1. Ir(111) (clean surface), Si atom (bonded to 4 Cl, and to Ir of the surface) of intact adsorbed SiCl4, θ = 0.98 nm⁻²: RPBE ΔSCF on r2SCAN+rVV10 geometries (remark: not checked against measurements; at best metastable, as a reacted form is lower) silicon 2p3/2 core-electron binding energy shift (ΔCEBE) from Si bonded to 4 Cl in gaseous SiCl$_4$, after addition of the work function of the surface without adsorbate -3.16 eV